First-principles data

| compound | space group | system | method | transition level above valence band (+3/+2) [eV] | transition level below conduction band (+3/+2) [eV] | transition level above valence band (0/-1) [eV] | transition level below conduction band (0/-1) [eV] |
|---|---|---|---|---|---|---|---|
| CaGe₂O₅ | P-1 | substitutional N on the O site, 2i position, fractional coordinates 0.38, 0.23, 0.07 | r2SCAN with HSE06 band edges | 0.61 | 4.02 | 2.02 | 2.61 |